First-principles data

r2SCAN+rVV10 run on KScO2 (#166) finished: D_calc = 3.57 g cm⁻³, E_compound − E_competing phases = -126 meV per atom, cohesive energy per atom = 5.80 eV atom⁻¹ [expt.: density 3.46 g/cm³ (α-NaFeO2 type, powder)]
r2SCAN run on MnCo3Ga4 (#123) finished: formation enthalpy = -0.17 eV atom⁻¹
r2SCAN run on Mg6AgTl (P-6m2), interstitial H (remark: in a cell of 8 atoms) finished: binding energy of a single interstitial H atom = -0.14 eV, excess volume of the cell with one added H atom over the pristine cell = -0.5 Å^3
DD-r2SCANH run on weberite-type Dy3TaO7 (#20) (remark: 4f levels left out) finished: calculated E_gap = 6.07 eV
r2SCAN run on U2V2O11 (P21/c) finished: calculated E_gap = 2.48 eV
r2SCAN run on HfOsSb (#216), (111) surface plane finished: surface energy σ = 1.46 J/m2
r2SCAN run on sodium aurate (#14), (100) surface plane finished: ionisation energy = 2.33 eV
r2SCAN run on K2Pt3O8 (#12) (remark: the magnetic order is undecided) finished: maximum on-site magnetic moment = 0.22 μ_B, μ0M = 0.00 T, magnitude of the spin polarisation P at the Fermi energy = 0.00 %, energy by which FM order is favored over the best competing order = 0.0 meV per magnetic atom